{"formula": "NiAl", "sg": "Pm-3m", "case": "Sc migration by the vacancy mechanism, on Ni's site, paired with a vacancy of Ni, rich limits set by the pure elements or spontaneous vacancies, ignoring other compounds", "xc": "RPBE on r²SCAN geometries", "remark": "the same calculation in r2SCAN missed its lab check; an upper bound; diffusion in real samples may be far faster", "activation energy of diffusion with equilibrium vacancies, Ni-rich [eV]": 3.31, "activation energy of diffusion with equilibrium vacancies, Al-rich [eV]": 2.27}